1. pair of neutral B and Zn atoms in vacuum, lowest electronic state found, classical scattering by the repulsive part of the potential, Zn striking B at rest, by laboratory energy: scalar-relativistic r²SCAN (remark: not checked against measurements) nuclear stopping cross section at 705 eV 327 eV Å², nuclear stopping cross section at 2114 eV 539 eV Å², nuclear stopping cross section at 7048 eV 809 eV Å², nuclear stopping cross section at 21144 eV 971 eV Å²